crystal  symmetry  case  method  remark  result
ordered Ba0.5Sr0.5TiO3  P4/mmm, tetragonal  -  LDA+U  doubtful  hole effective mass (harmonic mean over directions) 1.134 mₑ
Sr2NbHfO6  P4/mmm, tetragonal  at p = 8 GPa  PBEsol  -  average volume per atom 12.8 Å³/atom